Simulation summary

- monoclinic Y₂NiF₈ (yttrium nickel fluoride) (C2/m): SOGGA largest atomic spin magnetic moment 1.693 Bohr magnetons
- Al4PAs3 (P-4m2), Sn substituting for P, 1 in 4: hybrid DFT (HSE06) (remark: doubtful: a missing or small moment may come from starting with too little spin, or none) calculated maximum gap around the Fermi energy 1.188 eV, calculated E_LUMO − E_HOMO 0.000 eV
- Zr4C3P (R-3m): OFR2 (remark: doubtful: it includes the strain energy of another functional's geometry) heat of formation -1.15 eV per atom
- tetragonal ScPt₉Sn₂ intermetallic (P4/mmm), neutral Pt monovacancy (site 4 of 4), supercell of 24 atoms: DFT (r2SCAN) mean outward NN displacement Δr around the defect -0.036 angstrom, maximum host-atom displacement 0.120 angstrom
- rhombohedral Al₃B₂P₅ (R3m), Ga-for-Al substitution (site 2 of 3), 1-in-9 replacement: hybrid DFT (HSE06) (remark: doubtful: it includes the strain energy of another functional's geometry) substitutional energy 0.32 eV
- TiTa2C2 (C2/c), (110) surface, 8.8 Å film: hybrid DFT (HSE06) near-Fermi-level density of states (DOS, window half-width ≈ 0.2 eV) 0.311 states/eV per atom
- rhombohedral MgIn₈Bi₆ intermetallic (R3̄), neutral In self-interstitial, 30-atom simulation cell, with respect to the elemental phases: BEEF-vdW (remark: doubtful: it includes the strain energy of another functional's geometry) energy of formation 0.09 eV
- Pb4SnSSe4 (R3m), Cl substituting for S, 1 in 4: DFT (r2SCAN) length of lattice vector a 4.352 angstrom, c 52.82 angstrom, mean distance between the dopant and its 6 nearest neighbours 3.128 angstrom, volume change per atom 1.535 %
- monoclinic Sr₂Mg₃Ag₂ intermetallic (C2/m), Zn-for-Mg substitution (next to 4 Ag and 2 Mg), 1-in-12 replacement: DFT (r2SCAN) length of lattice vector a 11.47 angstrom, cell parameter along the b axis 4.579 angstrom, c 8.062 angstrom, mean distance between the dopant and its 6 nearest neighbours 2.858 angstrom, volume change per atom -1.432 %
- orthorhombic ZnNb₄C₂P (Amm2): MACE-MPA-0 (machine-learned potential) mean atomic volume 14.4 Å3/atom
- orthorhombic La₄Pd₃Ag intermetallic (Pmm2), Co-for-Pd substitution (site 1 of 3), 1-in-12 replacement: r2SCAN+SOC near-Fermi-level density of states (DOS, window half-width ≈ 0.4 eV) 0.803 states/eV per atom
- tetragonal Mo₂RhNi intermetallic (I4/mmm): MACE-MPA-0 (machine-learned potential) shear modulus (VRH average) 107.8 GPa, Young's modulus E in the Hill approximation 283.0 GPa, second-order elastic constant C11 336.7 GPa, second-order elastic constant C12 236.7 GPa, second-order elastic constant C13 177.6 GPa, second-order elastic constant C33 411.5 GPa